First-principles data

1. ordered Si0.5Ge0.5 [Cm], +2.25% shear strain between [001] and [010]: GGA-PBEsol average nearest-neighbour interatomic distance 2.391 Å, shortest bond length from Ge to its first coordination sphere 2.396 Å, longest Ge bond length in the first coordination shell 2.454 Å
2. MnFe2Pt3Ni6 [Pmm2], +3% shear strain between [001] and [100]: GGA-PBEsol average nearest-neighbour interatomic distance 2.524 Å, shortest bond length from Mn to its first coordination sphere 2.552 Å, longest Mn bond length in the first coordination shell 2.654 Å
3. HfSn3O8 [Pmmm], +0.75% shear strain between [100] and [001]: GGA-PBE average nearest-neighbour interatomic distance 2.090 Å, shortest bond length from Hf to its first coordination sphere 2.087 Å, longest Hf bond length in the first coordination shell 2.098 Å
4. ordered Ta0.4Nb0.6N [P-6m2], +1.6% biaxial strain in the (0001) plane, other dimensions held: GGA-PBEsol average nearest-neighbour interatomic distance 2.234 Å, shortest bond length from Nb to its first coordination sphere 2.235 Å, longest Nb bond length in the first coordination shell 2.244 Å
5. CaIn2P2 [P63/mmc], on the lattice of SrIn2P2: GGA-PBEsol average nearest-neighbour interatomic distance 2.713 Å, mean distance between the calcium site and the 6 closest atoms 2.986 Å
6. WTiO4 [Cmmm], +3.6% shear strain between [100] and [010]: GGA-PBE average nearest-neighbour interatomic distance 1.992 Å, shortest bond length from O to its first coordination sphere 1.970 Å, longest O bond length in the first coordination shell 2.030 Å
7. TiTaRu2 [P4/mmm], +1% uniaxial strain along [001], other dimensions held: GGA-PBEsol average nearest-neighbour interatomic distance 2.668 Å, shortest bond length from Ti to its first coordination sphere 2.650 Å, longest Ti bond length in the first coordination shell 2.650 Å
8. VS2, two-dimensional (2D) nanosheet, +0.75% uniaxial strain along a shortest lattice vector: GGA-PBEsol average nearest-neighbour interatomic distance 2.338 Å, geometric thickness (center to center of the outermost atoms) 2.969 Å, shortest bond length from V to its first coordination sphere 2.338 Å, longest V bond length in the first coordination shell 2.344 Å, lateral strain ε_lat (in-plane) -0.208 %
9. cinnabar-type CdTe, on the lattice of HgTe: GGA-PBEsol average nearest-neighbour interatomic distance 2.800 Å, mean distance between the cadmium site and the 4 closest atoms 2.832 Å
10. ZrWSn2Se4S4 [C2/m], +1.5% biaxial strain in the (100) plane, other dimensions held: r²SCAN average nearest-neighbour interatomic distance 2.543 Å, shortest bond length from Zr to its first coordination sphere 2.605 Å, longest Zr bond length in the first coordination shell 2.702 Å
11. ferroelectric NaNO2, +1.6% uniaxial strain along [001], other dimensions held: GGA-PBEsol average nearest-neighbour interatomic distance 1.567 Å, shortest bond length from O to its first coordination sphere 1.267 Å, longest O bond length in the first coordination shell 1.267 Å
12. Ba4PbSn5O15 [P4/mmm], on the lattice of Ba4PbTi5O15: GGA-PBE average nearest-neighbour interatomic distance 2.166 Å, mean distance between the tin site and the 6 closest atoms 2.003 Å